We ran PET-OMat-S (machine-learned potential) on YNiGeSi (Cmcm) and found that its bulk modulus is 108 GPa.